{"formula": "monoclinic SiSn", "sg": "Cm", "xc": "SevenNet-l3i5 (machine-learned potential)", "atomic volume [Å³ per atom]": 27}
{"formula": "La2TiRuO6", "sg": "P4/mmm", "xc": "CHGNet 0.3.0 (machine-learned potential)", "atomic volume [Å³ per atom]": 13}
{"formula": "rhombohedral Cr₂AlNbSe₆", "sg": "R3", "xc": "PET-OMat-S (machine-learned potential)", "atomic volume [Å³ per atom]": 21}
{"formula": "orthorhombic WMoN₂", "sg": "Pmma", "case": "+1% uniaxial strain parallel to [010]", "xc": "PBE", "atomic volume [Å³ per atom]": 10}